DFT results

r2SCAN meta-GGA predicts that SrPtIn [#62] (r2SCAN structure, axes b < a < c) has an areal ballistic conductance for transport normal to the (001) plane of 0.311 ×10¹⁵ S/m², an areal ballistic conductance for transport normal to the (100) plane of 0.341 ×10¹⁵ S/m², an areal ballistic conductance for transport normal to the (010) plane of 0.500 ×10¹⁵ S/m², an areal ballistic conductance for transport normal to the (110) plane of 0.485 ×10¹⁵ S/m², an areal ballistic conductance for transport normal to the (101) plane of 0.329 ×10¹⁵ S/m² and an areal ballistic conductance for transport normal to the (011) plane of 0.465 ×10¹⁵ S/m².